At the PBE+D3 level, an Al3PAs2(11-20) slab (P3m1) (6.0 Å film) shows an electron affinity of 4.93 eV. At the HSE06@PBE level, a zinc-blende SnC(110) slab (8.9 Å film, hydrogen-capped) shows an electron affinity of 2.43 eV. At the LDA level, an ultrathin sheet of BN (P-6m2) (3 layers) shows an electron affinity of 1.76 eV. Experimentally, BN (cubic, F-43m) has an electron affinity of -0.3 eV. At the LDA level, a Hg2ZnSeTe2(100) slab (I-4m2) (4.5 Å film) shows an electron affinity of 4.05 eV. According to PBE, a GeSiCSn(11-20) slab (R3m) (7.5 Å film) has an electron affinity of 4.29 eV. According to PBE0@PBE, a cubic InP(110) slab (F-43m) (10.4 Å film) has an electron affinity of 3.62 eV. In the lab, it shows an electron affinity of 4.38 eV (single crystal, (110) face, photoelectric threshold minus gap). At the PBE0@PBE level, a B2AlN3(100) slab (I-4m2) (5.4 Å film) shows an electron affinity of 2.80 eV. According to LDA, a sheet of Bi2Sb2S3Te3 (Cm) (1 layer) (remark: doubtful) has an electron affinity of 5.24 eV. According to r2SCAN, a (11-20) thin film of HfSiC2 (about 10 Å thick (on the ordered crystal's own axes), with Ti for the outermost Hf) has an electron affinity of 3.41 eV. According to PBEsol, a Pb2SSe(110) slab (P4mm) (9.2 Å film) has an electron affinity of 3.74 eV. At the HSEsol level, a chalcopyrite CdGeAs2(110) slab (4.2 Å film) shows an electron affinity of 4.25 eV. According to r2SCAN, an InGaAlN3(100) slab (P2_1) (9.8 Å film) has an electron affinity of 3.83 eV. According to r2SCAN, a ZrSiO4(110) slab (I4_1/amd) (9.4 Å film) has an electron affinity of 3.42 eV. At the PBEsol level, a tetragonal AgInS2(110) slab (8.2 Å film) shows an electron affinity of 4.62 eV. According to r2SCAN, a Ge2SiC(11-20) slab (P3m1) (8.7 Å film) has an electron affinity of 4.49 eV. At the optB88-vdW level, an orthorhombic Cd2SnO4(010) slab (5.1 Å film) shows an electron affinity of 5.12 eV.